CdBeTe2 (P41212) by HSE06 with spin-orbit coupling where it matters, averaged at 300 K, over all directions => mean hole mass in HSE06 0.60 mₑ